Calculated properties

| Crystal | Functional | Remark | Result |
|---|---|---|---|
| one Ga atom on free-standing monolayer 1T-HfS2 with one S vacancy in the upper face | r2SCAN+rVV10 | this method missed its lab check | −ΔE$_{ads}$ at the most stable site, relative to the free atom 2.43 eV; penetration transition-state energy vs. free atom 0.16 eV; most favorable site energy measured from bulk gallium 0.60 eV; energy relative to bulk Ga at the transition state for passing through 3.19 eV; lowest-energy-site energy with respect to an adatom on the pristine monolayer -0.22 eV; ΔE$_{TS}$ for passing through the sheet (ref. adatom on pristine sheet) 2.37 eV |
| one Al atom on free-standing monolayer graphene with three missing atoms forming a trivacancy | HSE06+rVV10 on r2SCAN+rVV10 geometries | the same calculation in r2SCAN+rVV10 missed its lab check | −ΔE$_{ads}$ at the most stable site, relative to the free atom 6.56 eV; penetration transition-state energy vs. free atom -6.52 eV; lowest-energy-site energy with respect to an adatom on the pristine monolayer -5.43 eV; ΔE$_{TS}$ for passing through the sheet (ref. adatom on pristine sheet) -5.39 eV |